{"formula": "AlN(0001), with NH2 on three in four of the top Al atoms and NH3 on the rest", "case": "(cyclopentadienyl)tris(dimethylamido)hafnium adsorbed, 1.00 nm² cell", "xc": "transition-state theory on HSE06-D3(BJ)//r2SCAN+rVV10", "remark": "not checked against measurements; the polar slab has an unscreened field", "Arrhenius E_des for intact molecular desorption at 250 °C [eV]": 0.72, "log10[k_des,mol (s⁻¹)] at 150 °C": 10.5, "log10[k_des,mol (s⁻¹)] at 250 °C": 12.2}
{"formula": "monoclinic HfO2(-111) hydroxylated to 2.3 bridged and 2.3 terminal OH groups/nm²", "case": "surface Hf atom (bonded to 6 O, and to S of the adsorbate; 1.8 Å below the adsorbate-free surface's top heavy atom) beside intact adsorbed HexSH, adsorbed at a surface density of 0.76 × 10¹⁴ per cm²", "xc": "r2SCAN ΔSCF on r2SCAN+rVV10 geometries", "remark": "its lab check passed, but had no case like this; less sure for a transition metal in a compound", "XPS chemical shift of Hf 4f7/2 from the substrate component [eV]": 0.07, "initial-state Hf 4f7/2 chemical shift referenced to the substrate signal [eV]": 0.09, "final-state term of ΔEB(Hf 4f7/2) relative to the substrate peak [eV]": -0.02}
{"formula": "gallium(III) nitride (GaN)", "sg": "P6_3mc, #186", "case": "ordered Al-for-Ga substitution (1 per 8 Ga sites), wurtzite phase, neutral Ga7AlN8 cell with P3m1 symmetry, sheared on the (10-10) plane in the [-12-10] direction, all other stresses relaxed to zero", "xc": "RPBE", "remark": "not checked against measurements; earlier instabilities weren't tested", "ideal shear strength (ISS) taken as the first peak in true stress [GPa]": 18.7, "γ_eng at τ_peak [%]": 28, "ideal shear strength change (τ_alloy − τ_host)/τ_host [%]": 0.8}
{"formula": "an isolated pair of neutral Cr and Hf atoms", "case": "lowest electronic state found, relative to the separate atoms", "xc": "scalar-relativistic CCSD(T)", "remark": "not checked against measurements; lacks spin-orbit coupling, which matters here; less sure, as one determinant describes the pair poorly", "interatomic potential at 1.5 Å [eV]": 7.191, "interatomic potential at 1.6 Å [eV]": 3.569, "interatomic potential at 1.8 Å [eV]": 0.297}
{"formula": "densified form of amorphous SiO2", "case": "one CO2 molecule, single-cell bottleneck in a ring containing 8 silicon and 8 oxygen atoms, center-to-nearest-atom distance 1.85 Å in the pristine glass, closest approach 2.39 Å between C and O", "xc": "transition-state theory on r2SCAN+rVV10", "remark": "not checked against measurements; the glass is a bond-switching model; uncertain by an order of magnitude or more; a real film may be far more permeable", "cell-specific log10 permeability (mol/(m s Pa), dilute gas, T = 25 °C)": -51.3, "cell-specific log10 permeability (mol/(m s Pa), dilute gas, T = 200 °C)": -38.4, "cell-specific log10 permeability (mol/(m s Pa), dilute gas, T = 400 °C)": -31.7, "cell-specific log10 permeability (mol/(m s Pa), dilute gas, T = 900 °C)": -24.9}
{"formula": "Cl-adsorbed Ge(100) (θ = 12.5 Cl/nm², clean starting surface: p(2×2), buckled dimers)", "case": "A = 1.28 nm² per surface cell", "xc": "HSE06//r2SCAN+rVV10", "remark": "a rebuilt layer, which a real surface needn't reach; r2SCAN+rVV10 missed its lab check on level shifts", "E_HOMO of the slab (vs. vacuum level) [eV]": -6.96, "LUMO energy of the slab with respect to the vacuum level [eV]": -5.14}
{"formula": "Ti at the Rh/β-Si3N4 coincidence phase boundary, (111) plane of Rh against (0001) plane of β-Si3N4", "case": "interfacial solute density of one atom per 1.56 nm², 25:3 surface cells in coincidence at 30°, Si3N4 side strained by 2% and 2%", "xc": "RPBE", "remark": "not checked against measurements; an idealized interface, with no sites tried inside the Si3N4", "E_seg at the most favorable segregation site, relative to a substitutional site in bulk Rh (negative if bound) [eV]": -0.52}
{"formula": "S substituting for Co at the Σ5 (310)[001] symmetric tilt grain boundary in fluorite CoSi2", "case": "areal solute density 1/0.89 nm⁻²", "xc": "DFT (PBEsol)", "remark": "not checked against measurements; a lower, rearranged form isn't counted; the fracture surfaces are metastable", "Rice-Wang ΔW_sep per solute, most favorable free-surface site on either side of the fracture (< 0 embrittling) [eV]": -3.29}
{"formula": "the gas-phase addition MoOCl4 + BCl3 → Mo(BCl2O)Cl5", "xc": "PBE0-D3(BJ)//ωB97X-D3(BJ)", "remark": "not checked against measurements", "singlet TS enthalpy at 298 K with respect to the isolated reactants (step 1 of 2) [kJ/mol]": 49.9}
{"formula": "InGaZnO4 in a low-density amorphous state at 5.24 g/cm³", "case": "O atom (bonded to 1 In and 2 Ga; 2.78 Å from the defect) at an O vacancy holding two H (charge 0; as two H on metals; the missing O was bonded to 2 Ga and 1 Zn; nearest metals Ga at 1.7 Å, Ga at 1.9 Å, Zn at 3.4 Å, In at 3.9 Å and Ga at 4.1 Å)", "xc": "r2SCAN meta-GGA", "remark": "such values missed their lab check; a learned potential made the glass", "¹⁷O quadrupole coupling C_Q (eQV_zz/h) [MHz]": 5.63, "EFG asymmetry parameter η": 0.62}
{"formula": "CH3CH(CH2)NC(CH3)NCH(CH3)CH3 on Al/Co-terminated CoAl(110)", "xc": "rev-vdW-DF2", "maximum C-C bond length within the adsorbate [Å]": 1.55, "r_max(C–N), adsorbate-internal bonds [Å]": 1.51}
{"formula": "gaseous Zn(NH2)", "case": "name: amidozinc", "xc": "ωB97X-D3(BJ)", "harmonic vibrational wavenumber (mode 1 of 6, in increasing order) [cm^-1]": 451, "harmonic vibrational wavenumber (mode 2 of 6, in increasing order) [cm^-1]": 592, "harmonic vibrational wavenumber (mode 3 of 6, in increasing order) [cm^-1]": 696, "harmonic vibrational wavenumber (mode 4 of 6, in increasing order) [cm^-1]": 1552, "harmonic vibrational wavenumber (mode 5 of 6, in increasing order) [cm^-1]": 3523, "harmonic vibrational wavenumber (mode 6 of 6, in increasing order) [cm^-1]": 3615}
{"formula": "SiH4 adsorbed on graphite(0001)", "case": "coverage 0.77 per nm², intact", "xc": "RPA@PBEsol//r2SCAN+rVV10", "remark": "not checked against measurements", "E_slab+ads − E_slab − E_ads,free [eV]": -0.19}
{"formula": "bare Cu(111) slab", "case": "MoO2Cl2 adsorbed on a full inhibitor layer of pyridine (bound by pyridine → C5H4N* + ½ H2; 4.7 per nm²), slab cell with a surface area of 1.48 nm²", "xc": "rev-vdW-DF2//r2SCAN+rVV10", "remark": "not checked against measurements; the adsorbed precursor is ionized, so this holds only at about one per cell", "molecular adsorption energy (negative if bound) [eV]": -1.04}
{"formula": "amorphous In-Ga-Zn oxide (In:Ga:Zn = 1:3:2)", "case": "O atom (bonded to 2 Ga and 1 Zn; 3.81 Å from the defect) (the higher in coupling of 2 such) at an O vacancy holding one H (charge -1; as H on metal; the missing O was bonded to 3 Ga; nearest metals Ga at 1.4 Å, In at 2.1 Å, Zn at 2.4 Å, Ga at 3.3 Å and Ga at 3.4 Å)", "xc": "HSE06 on r2SCAN geometries", "remark": "such values missed their lab check; a learned potential made the glass; metals trap two of the electrons, and in HSE06 such forms are almost never as stable as charge +1", "¹⁷O quadrupole coupling C_Q (eQV_zz/h) [MHz]": 5.74}
{"formula": "MoCl5–MoSi2(110) adsorption system (tetragonal substrate, molybdenum/silicon surface termination)", "xc": "detailed balance with unit sticking on rev-vdW-DF2", "remark": "this method missed its lab check on binding energies", "log10 of the rate constant for desorption in s⁻¹ at 200 °C": -42.3, "log10 of the rate constant for desorption in s⁻¹ at 300 °C": -31.7, "log10 of the rate constant for desorption in s⁻¹ at 400 °C": -24.3}